First-principles data

rhombohedral Hg₇S₃SeTe₃ (R3m) | Stillinger-Weber (force field) | stiffness matrix element C44 16.12 GPa | Poisson's ratio from the Hill-averaged bulk and shear moduli 0.355 | speed of sound (longitudinal, polycrystalline) 2.994 km s⁻¹ | transverse sound velocity vt of the polycrystalline aggregate 1.420 km s⁻¹ | elastic Debye temperature θD 155.0 K